A C atom (in C13H17HfO; bonded to H, 2 C and Hf; one of 6 alike) of reacted Hf(MeCp)2Me(OMe) (split into C13H17HfO (on Ru) and CH3 (on Ru)) on bare Ru(0001) (coverage 0.63 per nm²) was studied in r2SCAN ΔSCF on r2SCAN+rVV10 geometries (remark: not checked against measurements; other products may be lower), where its initial-state part of the C 1s shift (relative to C bonded to H, 2 C and Hf in gaseous Hf(MeCp)2Me(OMe), 1.41, 1.42 and 2.49 Å from its heavy neighbours, after adding the adsorbate-free surface's work function) equals 1.70 eV.
the reaction cyclo[CCHCH2CHCHCHCHCH]* → CHCHCHCHCHCH2CHC* on Al-terminated θ-CuAl2(001) was studied in RPBE//rev-vdW-DF2 (remark: not checked against measurements), where its ΔE of reaction with adsorbates at infinite separation equals -0.33 eV.
Within r2SCAN ΔSCF on HSE06 geometries, a Si atom (bonded to 4 O at 1.59 to 1.63 Å; 4.7 Å into the amorphous SiO2 from the interface at the Si face (0001) of 4H-SiC) in a stack of model 4 of the polar SiO2/4H-SiC interfaces (remark: atoms' shifts narrowly missed their lab check; one small model of the interface; the frozen core made Si's shifts 12% too large in test molecules; includes this model's interface dipole) is found to have a Si 2p CLS vs. mean BE inside 4H-SiC of 2.65 eV.
An O atom (bonded to 3 In; 2.95 Å from the defect) at an O vacancy holding one H (charge -1; as H on metal; the missing O was bonded to 3 In; nearest metals In at 1.7 Å, In at 1.9 Å, In at 2.4 Å, Ga at 3.4 Å and In at 3.4 Å) in In-Ga-O in the amorphous phase (In:Ga at. ratio 1:1) was studied in HSE06 on r2SCAN geometries (remark: such values missed their lab check; a learned potential made the glass; metals trap two of the electrons, and in HSE06 such forms are almost never as stable as charge +1), where its ¹⁷O quadrupole coupling C_Q (eQV_zz/h) equals 3.93 MHz.